{"compound": "Sn3Ge12Pb", "space_group": "P3m1", "method": "DFT (r2SCAN)", "density [g/cm³]": 5.696, "mean distance to the nearest neighbour [Å]": 2.526, "lattice constant a [Å]": 4.186, "lattice constant c [Å]": 27.57, "mean distance from the Pb site to its 4 nearest neighbours [Å]": 2.663}
{"compound": "B1 silver fluoride", "method": "DFT (r2SCAN)", "density [g/cm³]": 7.078, "mean distance to the nearest neighbour [Å]": 2.460, "lattice constant a [Å]": 4.919, "mean distance from the Ag site to its 6 nearest neighbours [Å]": 2.460, "expt.": "density = 7.076 g/cm³ (rock salt (B1)), a = 4.93 Å (NaCl type)"}
{"compound": "Zr2S3Se", "space_group": "Cm", "method": "r2SCAN+D3(BJ)", "density [g/cm³]": 5.188, "mean distance to the nearest neighbour [Å]": 2.475, "lattice constant a [Å]": 7.716, "lattice constant b [Å]": 6.218, "lattice constant c [Å]": 5.928, "β of the conventional cell [°]": 126.4}
{"compound": "alpha-tantalum hemicarbide", "method": "DFT (r2SCAN)", "density [g/cm³]": 14.95, "mean distance to the nearest neighbour [Å]": 2.192, "lattice constant a [Å]": 3.114, "lattice constant c [Å]": 4.945, "mean distance from the Ta site to its 3 nearest neighbours [Å]": 2.192, "expt.": "density = 15.1 g/cm³ (298 K), a = 3.091 Å (α, hexagonal)"}
{"compound": "W3Co2Al3", "space_group": "P-62m", "method": "DFT (r2SCAN)", "density [g/cm³]": 10.93, "mean distance to the nearest neighbour [Å]": 2.594, "lattice constant a [Å]": 6.957, "lattice constant c [Å]": 2.720, "mean distance from the W site to its 12 nearest neighbours [Å]": 2.692}
{"compound": "antiperovskite tetracobalt nitride", "system": "uniaxial [001] strain of +1%", "method": "DFT (PBEsol)", "density [g/cm³]": 8.351, "mean distance to the nearest neighbour [Å]": 1.986, "shortest distance from N to its first shell of neighbours [Å]": 1.830, "longest distance from N to its first shell of neighbours [Å]": 1.853, "mean transverse strain [%]": -0.237}
{"compound": "Hf3ZrO8", "space_group": "P-4m2", "method": "DFT (r2SCAN)", "density [g/cm³]": 9.472, "mean distance to the nearest neighbour [Å]": 2.057, "lattice constant a [Å]": 3.571, "lattice constant c [Å]": 10.37, "mean distance from the Zr site to its 8 nearest neighbours [Å]": 2.229}
{"compound": "CsYCl2Br2", "space_group": "R3m", "method": "DFT (r2SCAN)", "density [g/cm³]": 3.635, "mean distance to the nearest neighbour [Å]": 2.907, "lattice constant a [Å]": 5.123, "lattice constant c [Å]": 27.28, "mean distance from the Cs site to its 8 nearest neighbours [Å]": 3.620}